DFT results

When CNP2V4 (#164) is calculated with PBEsol+DMFT, the highest long-lived on-site d-electron moment in the paramagnetic (PM) phase is 0.230 Bohr magnetons and the max. instantaneous d moment is 1.819 Bohr magnetons.

When an AlNi8(001) slab (#139) (slab thickness = 3.5 Å) is calculated with PBEsol+DMFT, the highest long-lived on-site d-electron moment in the paramagnetic (PM) phase is 0.447 Bohr magnetons, the max. instantaneous d moment is 1.022 Bohr magnetons and the mass enhancement m*/m is 3.084.

We ran PBEsol+DMFT on a sheet of MnPtSe4 (C2/m) (2 layers) (remark: not the ground state) and found that its highest long-lived on-site d-electron moment in the paramagnetic (PM) phase is 3.415 Bohr magnetons and its max. instantaneous d moment is 3.621 Bohr magnetons.

When RhCo6Pt (P4/mmm) is calculated with PBEsol+DMFT, the highest long-lived on-site d-electron moment in the paramagnetic (PM) phase is 1.040 Bohr magnetons and the max. instantaneous d moment is 1.720 Bohr magnetons.